Relaxed structures from a DFT study of these cases:
- an O vacancy with added S near the interface of amorphous HfO2 on amorphous In2O3
- an O vacancy near the interface of amorphous HfO2 on amorphous In2O3

They can include metastable forms and reference structures, such as a clean host or a free molecule. Learned potentials proposed many of the starting structures, and made any amorphous part.

A periodic cell (Hf40In52O157S, charge +3, net moment 1 μB), relaxed in r2SCAN:
250
Lattice="11 0 0 0 11 0 0 0 26.2338" pbc="T T T"
O 10.899 9.471 0.015
Hf 7.741 8.13 0.183
O 5.866 9.474 0.248
Hf 5.619 5.455 0.323
O 9.544 7.144 0.275
In 1.864 5.604 0.449
O 10.993 4.544 0.465
O 3.918 6.415 0.543
In 9.81 0.199 0.599
O 1.089 0.784 0.565
O 7.742 0.879 0.718
O 2.722 3.639 0.984
O 2.724 9.546 1.172
In 0.773 2.811 1.311
In 4.388 8.286 1.349
In 5.766 0.348 1.379
O 3.807 1.24 1.573
O 6.538 7.19 1.629
O 8.676 9.371 1.634
O 9.923 1.939 1.868
In 10.682 8.362 1.889
In 7.966 2.877 2.038
O 5.589 4.606 2.115
O 1.467 7.139 2.056
In 2.148 0.14 2.436
O 6.141 2.021 2.618
In 4.207 3.057 2.669
O 1.095 5.027 2.904
O 8.255 4.729 3.079
O 0.229 10.184 3.105
O 5.655 10.174 3.22
O 1.422 2.026 3.25
O 4.326 7.499 3.349
In 7.511 9.185 3.302
In 6.492 5.969 3.436
In 10.153 5.383 3.594
O 9.974 7.48 3.686
In 2.513 6.433 3.797
In 10.328 1.41 3.891
O 8.302 2.015 4.087
O 3.513 4.499 4.186
O 2.749 10.568 4.426
In 6.423 0.969 4.549
O 7.113 7.618 4.506
O 4.428 2.047 4.595
O 10.475 3.466 4.613
In 1.58 3.637 4.692
In 4.315 9.077 4.798
O 7.966 10.434 4.895
In 0.844 9.592 5.078
O 2.293 8.015 5.194
O 6.478 5.051 5.403
In 8.349 3.634 5.468
In 8.914 7.549 5.601
O 10.725 0.501 5.713
O 9.314 5.536 5.726
O 1.322 5.558 5.658
In 4.886 3.745 5.795
In 3.305 0.943 5.983
O 5.188 10.747 6.135
O 6.746 2.421 6.211
O 10.329 8.867 6.443
O 1.813 2.486 6.457
O 4.665 7.943 6.593
In 8.985 10.551 6.66
In 2.734 6.725 6.929
In 10.792 5.085 7.144
In 6.063 6.369 7.123
O 4.248 5.205 7.227
O 7.625 7.857 7.223
O 4.236 2.369 7.39
O 9.646 3.187 7.368
In 0.205 1.659 7.534
S 2.153 10.199 7.484
In 6.005 1.363 7.836
In 5.671 9.361 7.911
O 7.392 10.755 8.086
O 1.675 5.134 8.22
O 10.12 0.075 8.398
In 2.968 3.559 8.515
O 10.263 6.685 8.478
O 1.872 7.841 8.476
O 7.321 5.173 8.604
In 0.11 9.003 8.627
O 4.69 0.01 9.041
In 8.224 7.153 9.143
O 5.904 7.66 9.122
O 1.501 2.066 9.319
In 8.644 3.457 9.308
O 6.63 2.397 9.562
In 2.589 0.241 9.775
O 10.491 4.253 9.794
O 9.391 8.88 9.769
In 0.779 5.924 9.888
In 8.561 10.831 10.014
In 6.007 4.489 10.148
O 4.019 4.121 10.187
O 1.2 9.886 10.517
O 9.306 1.798 10.618
In 5.559 0.833 10.854
O 6.628 10 10.887
In 0.306 2.822 11.064
O 7.855 7.28 11.238
In 5.617 7.995 11.186
O 7.822 4.261 11.267
O 3.482 7.401 11.305
O 3.579 1.046 11.416
O 1.625 4.7 11.536
O 0.375 7.127 11.48
O 5.686 5.877 11.716
In 9.599 8.264 11.869
In 3.633 5.38 11.977
In 1.907 8.563 11.965
O 8.985 10.304 12.095
In 8.25 2.591 12.424
O 6.685 1.225 12.501
O 0.961 1.593 12.729
O 10.206 3.657 12.815
In 7.609 5.806 12.763
In 0.186 5.477 13.002
In 3.038 2.21 13.06
O 4.414 3.696 13.13
O 5.727 8.701 13.206
In 7.123 10.268 13.21
In 10.499 0.001 13.293
O 0.107 9.014 13.328
O 9.444 6.732 13.434
O 2.984 9.039 13.673
O 9.261 1.575 14.003
O 7.198 3.542 14.162
O 1.522 3.993 14.233
O 3.951 6.071 14.19
O 3.669 1.02 14.627
Hf 0.093 2.653 14.608
O 6.651 6.065 14.584
O 0.78 6.516 14.725
Hf 4.482 8.072 14.735
O 8.617 9.201 14.696
Hf 5.36 4.34 14.826
In 2.24 10.491 14.914
O 6.897 0.366 15.139
O 0.485 0.553 15.123
Hf 10.296 7.953 15.096
Hf 2.385 5.516 15.537
Hf 7.929 2.236 15.596
O 9.674 3.656 15.638
O 1.051 8.857 15.807
O 3.56 3.87 15.93
O 6.056 8.407 15.925
Hf 4.932 0.644 16.222
O 5.89 2.619 16.245
O 3.799 9.771 16.157
O 9.207 6.51 16.255
O 3.233 7.229 16.318
Hf 7.113 6.852 16.452
Hf 8.084 10.116 16.468
O 9.158 0.848 16.568
O 0.897 2.462 16.592
O 5.674 5.367 16.724
O 10.112 9.331 16.834
Hf 9.388 4.739 17.305
Hf 0.094 0.813 17.424
O 1.71 5.071 17.381
O 8.035 3.233 17.463
Hf 2.318 8.553 17.494
O 6.281 10.741 17.473
O 3.668 1.199 17.642
Hf 2.57 3.151 17.663
O 7.887 8.397 17.711
O 1.521 10.435 17.863
Hf 6.244 3.996 18.013
O 7.65 5.627 18.242
O 0.683 7.521 18.172
O 4.401 3.465 18.558
O 10.605 4.468 18.807
Hf 9.947 8.618 18.825
O 8.537 10.382 18.788
O 10.084 1.587 19.04
O 1.504 1.697 18.957
Hf 6.608 9.683 19.117
O 3.2 9.084 19.242
Hf 2.952 0.193 19.394
Hf 1.214 5.839 19.387
O 5.875 7.849 19.363
O 3.149 6.336 19.53
O 2.147 3.919 19.652
O 9.079 7.2 19.891
O 5.005 10.739 19.897
Hf 0.247 2.946 20.148
O 6.154 4.46 20.087
Hf 7.17 6.394 20.215
O 10.529 9.895 20.25
Hf 8.965 0.595 20.43
Hf 4.114 3.666 20.534
Hf 4.064 7.676 20.525
O 7.234 1.791 20.593
O 0.527 7.412 20.678
O 3.687 1.704 20.785
O 7.233 10.229 21.04
O 0.302 4.906 21.204
O 1.946 10.756 21.211
O 8.458 5.128 21.281
O 9.602 2.482 21.352
Hf 5.659 0.771 21.538
O 5.508 6.643 21.502
Hf 0.873 9.098 21.738
Hf 7.484 3.48 21.829
Hf 9.924 6.524 21.85
O 1.113 2.465 22.001
O 3.226 4.728 21.99
O 7.835 7.578 21.994
O 2.818 8.061 22.051
O 5.401 2.842 22.152
O 9.359 0.112 22.372
O 10.046 8.514 22.649
O 4.28 10.912 22.722
Hf 2.49 1.046 22.826
Hf 8.084 9.546 22.877
Hf 1.345 4.429 23.021
O 6.492 4.771 23.199
O 0.68 6.443 23.233
Hf 10.262 1.774 23.286
Hf 6.516 6.79 23.374
O 6.813 0.315 23.497
O 8.25 2.789 23.522
Hf 4.482 4.377 23.612
O 6.198 8.821 23.636
O 0.836 0.576 23.824
O 3.031 2.802 23.814
O 1.196 9.015 23.83
O 9.243 6.262 23.905
O 10.806 3.634 24.041
O 4.59 6.416 23.965
Hf 2.665 7.299 24.002
O 2.526 5.206 24.527
Hf 5.062 10.295 24.516
Hf 10.508 7.846 24.685
O 8.625 9.009 24.794
O 3.163 0.388 24.877
O 3.57 8.881 24.945
O 9.381 1.117 25.014
Hf 7.453 1.772 25.088
In 9.427 4.721 25.327
O 6.917 6.546 25.41
O 5.008 3.863 25.513
O 5.511 1.117 25.56
O 1.321 7.359 25.627
Hf 1.815 10.041 25.565
In 3.59 2.211 25.856
O 7.848 3.61 26.199

A periodic cell (Hf40In52O157S, charge +3, net moment 1 μB), relaxed in r2SCAN:
250
Lattice="11 0 0 0 11 0 0 0 26.2338" pbc="T T T"
O 10.891 9.474 0.019
Hf 7.729 8.135 0.196
Hf 5.582 5.479 0.323
O 9.53 7.149 0.283
O 5.85 9.48 0.251
O 10.98 4.55 0.468
In 1.847 5.621 0.493
O 3.889 6.444 0.55
In 9.802 0.201 0.603
O 1.083 0.79 0.559
O 7.736 0.876 0.718
O 2.715 3.649 0.984
O 2.721 9.558 1.169
In 0.768 2.812 1.295
In 5.762 0.351 1.386
In 4.381 8.299 1.392
O 3.805 1.252 1.577
O 6.505 7.21 1.638
O 8.665 9.375 1.639
O 9.916 1.948 1.861
In 10.675 8.378 1.901
In 7.959 2.881 2.03
O 5.573 4.621 2.107
O 1.472 7.18 2.095
In 2.146 0.152 2.433
O 6.139 2.029 2.617
In 4.206 3.068 2.676
O 1.085 5.059 2.889
O 8.24 4.739 3.046
O 0.229 10.199 3.099
O 1.416 2.044 3.238
O 5.657 10.177 3.226
In 7.511 9.181 3.317
In 6.482 5.969 3.442
O 4.298 7.512 3.384
In 10.131 5.396 3.571
O 9.953 7.495 3.689
In 10.332 1.435 3.883
In 2.483 6.464 3.865
O 8.303 2.026 4.084
O 3.511 4.508 4.186
O 2.758 10.576 4.413
O 7.115 7.61 4.516
In 6.429 0.97 4.551
O 4.443 2.052 4.601
O 10.472 3.488 4.623
In 1.579 3.665 4.677
In 4.298 9.081 4.835
O 7.985 10.441 4.892
In 0.857 9.622 5.075
O 2.285 8.057 5.276
O 6.444 5.045 5.403
In 8.33 3.63 5.472
O 1.317 5.613 5.624
In 8.92 7.56 5.627
O 10.755 0.519 5.691
O 9.268 5.535 5.678
In 4.854 3.745 5.818
In 3.303 0.962 5.979
O 6.745 2.424 6.216
O 5.219 10.745 6.153
O 1.849 2.535 6.424
O 10.359 8.877 6.447
O 4.645 7.937 6.618
In 9.041 10.576 6.639
In 2.659 6.754 7.043
In 10.764 5.053 7.063
In 6.028 6.358 7.111
O 7.575 7.895 7.209
O 4.204 5.208 7.253
O 4.263 2.337 7.43
O 9.66 3.163 7.394
In 0.289 1.652 7.526
S 2.194 10.379 7.526
In 6.041 1.347 7.84
In 5.766 9.333 7.852
O 7.457 10.778 8.053
O 1.568 4.951 8.159
O 10.178 0.083 8.385
O 10.131 6.581 8.388
In 2.969 3.539 8.513
O 7.295 5.164 8.582
In 0.223 9.016 8.625
O 1.734 7.593 8.699
In 8.222 7.154 9.112
O 5.895 7.649 9.118
O 4.805 10.931 9.142
In 8.669 3.498 9.319
O 1.492 2.087 9.359
O 6.626 2.404 9.576
O 9.442 8.875 9.726
In 2.579 0.267 9.827
In 0.772 5.974 9.786
In 8.652 10.863 9.945
O 10.421 4.34 9.969
In 5.998 4.506 10.118
O 4.025 4.088 10.191
O 9.309 1.806 10.629
O 1.185 9.924 10.565
O 6.555 10.082 10.635
In 5.538 1.011 10.906
In 0.323 2.85 11.069
O 7.806 7.328 11.209
In 5.563 7.96 11.154
O 7.782 4.252 11.288
O 3.479 7.388 11.341
O 3.562 1.121 11.442
O 1.63 4.703 11.525
O 0.351 7.109 11.469
O 5.667 5.871 11.702
In 9.591 8.252 11.821
In 1.88 8.534 11.941
In 3.62 5.347 11.966
O 8.879 10.264 12.056
In 8.257 2.594 12.438
O 6.734 1.148 12.516
O 0.92 1.567 12.719
In 7.586 5.83 12.733
O 10.196 3.647 12.866
In 0.157 5.478 12.935
In 2.974 2.265 13.127
O 4.448 3.668 13.121
O 5.712 8.757 13.128
In 10.459 10.991 13.246
O 0.063 9.016 13.31
O 9.411 6.742 13.407
In 7.143 10.253 13.353
O 2.957 9.027 13.656
O 9.237 1.539 14.009
O 7.192 3.5 14.182
O 1.57 3.905 14.201
O 3.932 6.05 14.166
O 3.654 1.013 14.635
Hf 0.076 2.631 14.605
O 6.629 6.049 14.559
O 0.743 6.452 14.704
Hf 4.452 8.049 14.69
O 8.601 9.211 14.716
Hf 5.364 4.317 14.822
In 2.211 10.485 14.888
O 0.457 0.54 15.113
Hf 10.279 7.927 15.079
O 6.887 0.364 15.189
Hf 2.373 5.49 15.514
Hf 7.923 2.225 15.626
O 9.666 3.625 15.663
O 1.023 8.846 15.789
O 3.563 3.859 15.926
O 6.032 8.399 15.857
O 3.767 9.762 16.149
Hf 4.909 0.628 16.238
O 9.171 6.489 16.227
O 5.883 2.605 16.267
O 3.216 7.219 16.272
Hf 7.09 6.85 16.438
Hf 8.086 10.108 16.517
O 9.164 0.832 16.591
O 0.91 2.456 16.585
O 5.667 5.361 16.716
O 10.082 9.246 16.843
Hf 9.368 4.737 17.309
Hf 0.101 0.828 17.432
O 1.72 5.065 17.372
O 8.025 3.224 17.487
Hf 2.316 8.556 17.46
O 6.261 10.719 17.495
O 3.657 1.183 17.658
Hf 2.569 3.147 17.667
O 7.838 8.382 17.701
O 1.489 10.419 17.874
Hf 6.232 3.996 18.017
O 7.634 5.627 18.242
O 0.698 7.502 18.157
O 4.394 3.456 18.563
O 10.603 4.471 18.797
O 8.541 10.352 18.793
Hf 9.99 8.601 18.865
O 10.076 1.588 19.043
O 1.496 1.693 18.96
Hf 6.601 9.662 19.135
O 3.184 9.068 19.224
Hf 2.939 0.177 19.407
Hf 1.216 5.835 19.379
O 5.853 7.835 19.364
O 3.149 6.317 19.547
O 2.139 3.913 19.649
O 9.05 7.211 19.892
O 4.988 10.707 19.921
O 6.14 4.46 20.093
Hf 0.239 2.948 20.151
Hf 7.151 6.39 20.224
O 10.532 9.912 20.269
Hf 8.959 0.59 20.432
Hf 4.105 3.66 20.539
Hf 4.048 7.676 20.53
O 7.224 1.785 20.593
O 0.487 7.435 20.645
O 3.68 1.696 20.784
O 7.231 10.225 21.045
O 0.297 4.915 21.197
O 1.944 10.747 21.22
O 8.452 5.124 21.276
O 9.595 2.48 21.351
Hf 5.653 0.763 21.547
O 5.493 6.652 21.514
Hf 7.475 3.476 21.828
Hf 0.867 9.096 21.756
Hf 9.909 6.525 21.853
O 1.108 2.467 21.999
O 3.218 4.724 21.992
O 7.824 7.571 22.002
O 2.793 8.052 22.054
O 5.392 2.837 22.154
O 9.345 0.114 22.375
O 10.032 8.515 22.654
O 4.269 10.914 22.73
Hf 2.487 1.051 22.832
Hf 8.073 9.546 22.885
Hf 1.337 4.435 23.023
O 6.483 4.773 23.193
O 0.671 6.45 23.219
Hf 10.254 1.773 23.288
Hf 6.506 6.791 23.387
O 6.802 0.313 23.494
O 8.241 2.784 23.517
Hf 4.472 4.378 23.615
O 6.186 8.822 23.64
O 0.83 0.573 23.819
O 3.024 2.804 23.818
O 1.179 9.012 23.842
O 9.234 6.262 23.908
O 10.796 3.636 24.038
O 4.583 6.415 23.984
Hf 2.65 7.295 24.017
O 2.512 5.208 24.528
Hf 5.051 10.294 24.527
Hf 10.493 7.848 24.696
O 8.611 9.01 24.802
O 3.155 0.398 24.884
O 3.553 8.889 24.936
O 9.376 1.113 25.012
Hf 7.448 1.771 25.09
In 9.419 4.722 25.329
O 6.909 6.546 25.422
O 5 3.873 25.516
O 5.506 1.121 25.562
O 1.3 7.345 25.634
Hf 1.807 10.05 25.568
In 3.589 2.22 25.862
O 7.852 3.595 26.188

A periodic cell (Hf40In52O157S, charge +4), relaxed in r2SCAN:
250
Lattice="11 0 0 0 11 0 0 0 26.2338" pbc="T T T"
O 10.892 9.48 0.012
Hf 7.715 8.133 0.199
Hf 5.61 5.468 0.317
O 9.516 7.151 0.27
O 5.84 9.475 0.258
O 10.957 4.553 0.5
In 1.842 5.601 0.483
O 3.898 6.417 0.515
In 9.785 0.198 0.601
O 1.088 0.808 0.555
O 7.727 0.883 0.717
O 2.707 3.648 0.994
O 2.709 9.591 1.15
In 0.759 2.823 1.328
In 4.333 8.286 1.321
In 5.762 0.348 1.391
O 3.814 1.268 1.586
O 6.519 7.173 1.614
O 8.68 9.381 1.631
O 9.911 1.934 1.866
In 10.713 8.364 1.881
In 7.963 2.891 2.019
O 1.458 7.137 2.033
O 5.579 4.612 2.107
In 2.151 0.161 2.433
O 6.157 2.022 2.631
In 4.213 3.078 2.682
O 1.066 4.942 2.949
O 8.229 4.735 3.068
O 0.235 10.202 3.104
O 5.686 10.2 3.248
O 1.413 2.02 3.251
O 4.303 7.504 3.321
In 7.543 9.214 3.317
In 6.467 5.987 3.432
In 10.123 5.396 3.551
O 9.96 7.492 3.664
In 2.461 6.465 3.785
In 10.329 1.398 3.878
O 8.308 2.041 4.081
O 3.511 4.523 4.186
O 2.794 10.582 4.401
O 7.114 7.635 4.495
In 6.443 0.981 4.572
O 4.466 2.075 4.603
O 10.451 3.461 4.619
In 1.573 3.664 4.67
In 4.324 9.075 4.765
O 8.011 10.454 4.92
In 0.881 9.638 5.075
O 2.296 8.048 5.21
O 6.466 5.072 5.405
In 8.335 3.663 5.468
O 1.326 5.617 5.622
In 8.93 7.582 5.586
O 10.746 0.527 5.703
O 9.295 5.561 5.677
In 4.872 3.774 5.813
In 3.35 0.962 5.974
O 5.263 10.775 6.142
O 6.775 2.435 6.225
O 1.868 2.512 6.387
O 10.376 8.88 6.436
O 4.666 7.967 6.56
In 9.039 10.562 6.682
In 2.715 6.743 6.958
In 10.782 5.124 7.079
In 6.061 6.407 7.105
O 4.244 5.239 7.247
O 7.623 7.953 7.186
O 4.279 2.378 7.41
O 9.673 3.236 7.389
In 0.266 1.74 7.486
S 2.214 10.313 7.459
In 5.744 9.412 7.801
In 6.075 1.422 7.896
O 1.603 4.973 8.148
O 7.5 10.815 8.207
O 10.273 0.11 8.345
O 10.21 6.678 8.415
In 3.004 3.556 8.527
O 7.311 5.252 8.613
O 1.809 7.592 8.63
In 0.223 8.948 8.575
O 5.912 7.735 9.041
O 4.799 0.019 9.073
In 8.238 7.223 9.107
O 1.498 2.109 9.309
In 8.684 3.575 9.321
O 6.71 2.488 9.57
O 9.457 8.933 9.71
In 2.592 0.294 9.752
In 0.856 5.968 9.811
O 10.47 4.37 9.945
In 8.897 10.986 9.947
O 4.029 4.164 10.191
In 6.02 4.494 10.155
O 1.228 9.89 10.433
O 9.393 1.914 10.617
In 5.496 0.787 10.919
In 5.431 7.913 11.036
In 0.355 2.862 11.092
O 3.392 7.33 11.249
O 7.796 7.403 11.19
O 7.814 4.357 11.319
O 3.525 1.18 11.377
O 0.34 7.119 11.446
O 1.616 4.71 11.549
O 5.925 9.814 11.57
O 5.641 5.926 11.712
In 9.601 8.295 11.821
In 1.873 8.567 11.884
In 3.601 5.332 12.001
O 8.931 10.324 11.986
O 6.822 1.249 12.343
In 8.296 2.683 12.443
In 7.567 5.95 12.727
O 0.911 1.563 12.763
O 10.214 3.679 12.884
In 0.128 5.523 12.954
In 2.965 2.239 13.107
O 4.434 3.668 13.142
In 7.143 10.356 13.225
O 0.186 9.025 13.277
O 9.407 6.828 13.423
O 3.12 9.045 13.516
In 10.317 10.891 13.483
O 6.087 8.538 13.882
O 9.234 1.573 14.026
O 3.781 6.097 14.127
O 7.18 3.407 14.22
O 1.593 3.891 14.21
O 6.578 5.939 14.549
O 3.656 0.948 14.591
Hf 0.102 2.62 14.601
O 8.855 9.445 14.616
Hf 5.385 4.207 14.845
O 0.707 6.38 14.779
Hf 4.243 8.01 14.78
In 2.209 10.433 14.8
O 6.892 0.332 15.123
O 0.483 0.536 15.177
Hf 10.406 7.98 15.154
O 6.298 8.459 15.365
Hf 2.357 5.414 15.537
Hf 7.939 2.162 15.652
O 9.666 3.573 15.685
O 1.17 8.847 15.725
O 3.564 3.801 15.941
O 3.819 9.676 16.117
Hf 4.906 0.628 16.223
O 9.128 6.41 16.206
O 5.871 2.552 16.277
Hf 7.138 6.712 16.402
O 3.302 7.112 16.387
Hf 8.087 10.035 16.485
O 9.175 0.755 16.619
O 0.914 2.473 16.598
O 5.674 5.287 16.722
O 9.843 8.964 16.933
Hf 9.375 4.683 17.32
Hf 0.103 0.84 17.443
O 1.735 5.015 17.406
Hf 2.274 8.547 17.407
O 8.023 3.177 17.512
O 7.241 8.386 17.479
O 6.285 10.825 17.477
O 3.563 1.089 17.606
Hf 2.573 3.097 17.688
O 1.292 10.31 18.027
Hf 6.238 3.944 18.051
O 0.747 7.419 18.113
O 7.634 5.599 18.232
O 4.412 3.344 18.581
O 10.605 4.448 18.815
O 8.527 10.18 18.801
O 10.043 1.568 19.043
O 1.478 1.668 18.971
Hf 10.168 8.622 18.961
Hf 6.538 9.677 19.097
O 3.182 9.045 19.202
Hf 2.904 0.143 19.431
Hf 1.242 5.796 19.369
O 5.82 7.873 19.486
O 3.173 6.24 19.604
O 2.135 3.873 19.663
O 9.002 7.294 19.812
O 4.956 10.754 19.891
O 6.125 4.472 20.087
Hf 0.216 2.929 20.157
Hf 7.133 6.413 20.217
Hf 8.934 0.55 20.427
O 10.524 9.988 20.379
Hf 4.093 3.666 20.545
Hf 4.025 7.656 20.548
O 7.208 1.797 20.583
O 0.445 7.501 20.584
O 3.644 1.696 20.815
O 7.191 10.238 21.034
O 0.294 4.937 21.193
O 8.451 5.143 21.25
O 1.954 10.733 21.246
O 9.578 2.473 21.348
Hf 5.633 0.777 21.53
O 5.467 6.605 21.532
Hf 7.474 3.486 21.82
Hf 9.89 6.546 21.84
Hf 0.866 9.113 21.804
O 1.085 2.472 22.01
O 3.198 4.718 22.004
O 7.814 7.567 21.99
O 5.382 2.851 22.145
O 2.773 8.059 22.071
O 9.284 0.141 22.395
O 10.011 8.526 22.659
O 4.267 10.914 22.727
Hf 2.493 1.07 22.829
Hf 8.039 9.558 22.881
Hf 1.328 4.437 23.019
O 6.488 4.771 23.203
O 0.689 6.484 23.171
Hf 10.241 1.782 23.287
Hf 6.482 6.793 23.372
O 6.785 0.315 23.512
O 8.232 2.786 23.512
Hf 4.469 4.383 23.612
O 6.163 8.824 23.63
O 0.825 0.566 23.812
O 3.015 2.817 23.824
O 9.262 6.263 23.891
O 1.165 9.017 23.868
O 10.784 3.648 24.043
O 4.565 6.418 23.984
Hf 2.644 7.3 24.025
O 2.49 5.211 24.531
Hf 5.046 10.308 24.524
Hf 10.46 7.873 24.694
O 8.59 9.021 24.801
O 3.159 0.422 24.87
O 9.372 1.133 25.022
O 3.531 8.897 24.96
Hf 7.438 1.778 25.085
In 9.417 4.736 25.337
O 6.913 6.551 25.399
O 4.999 3.869 25.51
O 5.5 1.123 25.573
O 1.25 7.293 25.613
Hf 1.792 10.104 25.552
In 3.588 2.234 25.867
O 7.834 3.619 26.19

A periodic cell (Hf40In52O157S), relaxed in r2SCAN:
250
Lattice="11 0 0 0 11 0 0 0 26.2338" pbc="T T T"
O 10.918 9.495 0.012
Hf 5.503 5.554 0.247
Hf 7.748 8.141 0.212
O 5.849 9.503 0.243
O 9.544 7.17 0.282
O 10.951 4.576 0.432
O 3.819 6.516 0.497
In 9.847 0.234 0.631
O 1.075 0.86 0.55
O 7.746 0.863 0.729
In 1.761 5.713 0.676
O 2.704 3.709 0.978
O 2.798 9.719 1.093
In 5.726 0.389 1.369
In 0.76 2.91 1.407
In 4.315 8.335 1.401
O 3.783 1.323 1.572
O 6.446 7.239 1.579
O 8.694 9.376 1.642
O 9.913 1.984 1.89
In 10.755 8.392 1.918
In 7.945 2.898 2.001
O 5.536 4.696 2.039
O 1.538 7.321 2.108
In 2.123 0.192 2.428
O 6.106 2.086 2.577
In 4.192 3.152 2.652
O 1.018 4.818 2.88
O 8.196 4.743 3.084
O 0.215 10.234 3.121
O 5.643 10.237 3.208
O 1.373 2.003 3.299
In 7.521 9.293 3.314
In 6.402 6.059 3.395
O 4.301 7.537 3.388
In 10.136 5.374 3.549
O 9.999 7.468 3.673
In 2.373 6.508 3.818
In 10.281 1.446 3.935
O 8.251 2.051 4.037
O 3.47 4.605 4.159
O 7.156 7.668 4.44
O 2.758 10.629 4.409
In 6.379 1.051 4.546
O 4.406 2.175 4.582
O 10.41 3.476 4.74
In 1.552 3.666 4.671
In 4.274 9.143 4.805
O 7.971 10.527 4.896
In 0.866 9.691 5.124
In 8.241 3.732 5.344
O 2.269 8.083 5.271
O 6.385 5.176 5.36
O 1.276 5.637 5.604
In 8.962 7.585 5.568
O 10.693 0.53 5.738
O 9.239 5.561 5.651
In 4.78 3.909 5.807
In 3.312 1.047 5.982
O 5.194 10.883 6.088
O 6.716 2.556 6.165
O 1.804 2.548 6.434
O 10.367 8.897 6.458
O 4.646 8.133 6.615
In 8.979 10.542 6.684
In 10.741 5 7.002
In 2.598 6.803 7.03
In 6.024 6.559 7.051
O 7.645 7.993 7.128
O 4.213 5.415 7.237
O 4.255 2.531 7.377
O 9.692 3.187 7.534
S 2.157 10.444 7.503
In 0.267 1.643 7.583
In 6.061 1.565 7.848
In 5.647 9.562 7.88
O 7.404 10.896 8.063
O 1.54 4.928 8.17
O 10.106 0.104 8.421
O 10.052 6.453 8.383
In 2.877 3.457 8.605
O 7.266 5.29 8.577
O 1.658 7.61 8.697
In 0.241 9.156 8.68
O 4.799 0.243 9.017
O 5.968 7.84 9.046
In 8.202 7.252 9.061
O 1.461 2.046 9.408
In 8.656 3.624 9.375
O 6.657 2.604 9.573
In 0.675 5.982 9.745
O 9.438 8.881 9.712
In 2.788 10.981 9.928
In 8.614 10.902 10.009
In 5.947 4.722 10.081
O 4.034 4.075 10.198
O 10.345 4.424 10.261
O 0.992 10.047 10.571
O 9.254 1.901 10.672
O 3.643 9.117 10.744
In 5.6 1.099 10.886
O 6.69 10.254 10.875
In 0.298 2.759 11.092
In 5.58 8.366 11.059
O 7.777 7.448 11.18
O 3.603 1.214 11.416
O 7.598 4.444 11.43
O 1.653 4.766 11.539
O 5.338 6.21 11.547
O 0.462 7.174 11.453
In 9.647 8.29 11.808
In 1.94 8.66 11.847
In 3.626 5.102 12.065
O 9.028 10.301 12.068
In 8.267 2.765 12.507
O 6.73 1.359 12.57
In 7.412 6.118 12.73
O 0.918 1.514 12.754
O 10.246 3.631 12.935
In 0.091 5.505 12.874
In 3.002 2.145 13.174
O 4.553 3.53 13.158
O 5.863 8.712 13.18
In 7.17 10.366 13.177
O 0.211 9.004 13.346
O 9.398 6.796 13.358
In 10.465 10.947 13.367
O 3.102 8.726 13.594
O 9.254 1.552 14.036
O 3.863 5.935 14.086
O 1.691 3.764 14.192
O 7.267 3.583 14.335
O 6.399 6.158 14.538
O 3.654 0.823 14.61
Hf 0.143 2.575 14.624
O 0.687 6.283 14.732
Hf 4.65 7.897 14.677
O 8.781 9.279 14.664
In 2.263 10.224 14.797
Hf 5.388 4.232 14.876
O 0.554 0.451 15.148
Hf 10.427 7.976 15.124
O 6.907 0.302 15.154
Hf 2.379 5.426 15.502
Hf 7.959 2.139 15.65
O 9.742 3.563 15.706
O 1.218 8.681 15.751
O 3.601 3.793 15.947
O 6.245 8.416 15.864
O 3.877 9.623 16.106
Hf 4.936 0.502 16.212
O 9.164 6.448 16.213
O 5.909 2.515 16.29
O 3.399 7.047 16.303
Hf 7.157 6.799 16.506
Hf 8.097 9.986 16.473
O 9.173 0.744 16.593
O 0.942 2.369 16.607
O 5.764 5.267 16.733
O 10.047 9.241 16.892
Hf 9.411 4.68 17.302
Hf 0.136 0.69 17.396
O 1.742 4.982 17.37
Hf 2.363 8.429 17.376
O 8.079 3.154 17.512
O 6.282 10.654 17.494
O 3.682 1.089 17.632
Hf 2.599 3.056 17.662
O 7.844 8.29 17.794
O 1.539 10.313 17.884
Hf 6.285 3.901 18.043
O 0.71 7.412 18.136
O 7.678 5.552 18.28
O 4.433 3.368 18.565
O 10.629 4.396 18.798
Hf 9.989 8.555 18.834
O 8.526 10.301 18.822
O 10.117 1.496 19.03
O 1.529 1.597 18.959
Hf 6.608 9.607 19.134
O 3.207 8.966 19.216
Hf 2.95 0.074 19.377
Hf 1.237 5.769 19.369
O 5.855 7.772 19.392
O 2.159 3.828 19.637
O 3.18 6.21 19.565
O 9.104 7.128 19.902
O 4.994 10.659 19.909
Hf 0.268 2.867 20.127
O 6.159 4.411 20.104
Hf 7.178 6.348 20.229
O 10.55 9.848 20.258
Hf 8.976 0.539 20.415
Hf 4.12 3.601 20.531
Hf 4.052 7.595 20.539
O 7.236 1.743 20.574
O 0.546 7.371 20.65
O 3.692 1.638 20.792
O 7.22 10.188 21.055
O 0.323 4.862 21.182
O 1.971 10.68 21.221
O 9.613 2.434 21.331
O 8.463 5.081 21.302
Hf 5.66 0.715 21.531
O 5.516 6.592 21.546
Hf 0.891 9.034 21.747
Hf 7.485 3.428 21.824
Hf 9.94 6.48 21.84
O 1.119 2.409 21.988
O 3.241 4.684 21.966
O 7.839 7.554 21.977
O 5.409 2.79 22.149
O 2.822 7.979 22.085
O 9.364 0.072 22.364
O 10.049 8.476 22.641
O 4.293 10.866 22.721
Hf 2.52 1.017 22.808
Hf 8.082 9.514 22.878
Hf 1.36 4.402 23.015
O 6.508 4.723 23.204
O 0.655 6.4 23.224
Hf 10.273 1.73 23.275
Hf 6.574 6.744 23.395
O 6.821 0.271 23.499
O 8.264 2.728 23.501
Hf 4.482 4.361 23.605
O 6.204 8.777 23.648
O 0.86 0.535 23.821
O 3.022 2.789 23.794
O 1.189 8.975 23.839
O 9.2 6.247 23.888
O 10.803 3.599 24.007
O 4.654 6.378 24.07
Hf 2.668 7.259 24.065
O 2.551 5.188 24.471
Hf 5.072 10.269 24.537
Hf 10.497 7.832 24.696
O 8.62 8.991 24.793
O 3.184 0.418 24.85
O 3.552 8.894 24.925
O 9.397 1.063 25.002
Hf 7.469 1.728 25.089
In 9.421 4.691 25.282
O 6.962 6.522 25.43
O 5.513 1.126 25.546
O 4.988 3.87 25.512
Hf 1.806 10.101 25.529
O 1.277 7.299 25.617
In 3.551 2.246 25.861
O 7.89 3.543 26.152
